DFT results

formula; system; theory; remark; result
reaction Ru(EtCp)2* → Ru(EtCp)* + (EtCp)* on Ru(10-15) precovered with 11.8 H per nm²; 1.69 nm² cell; optB88-vdW//rev-vdW-DF2; the same calculation in rev-vdW-DF2 missed its lab check on clean surfaces' barriers; "TS energy vs. gas-phase reactant -1.06 eV; transition-state destabilisation relative to the clean surface, both energies referenced to the gas (positive = less stable) 1.80 eV"
H loss from adsorbed CH3CH2OH to give CH3CHOH* and H* on Mo(110) after preadsorption of 2.3 C5H5 per nm²; 1.75 nm² cell; RPBE//rev-vdW-DF2; any barrier to entering the layer is left out; TS energy vs. gas-phase reactant 1.35 eV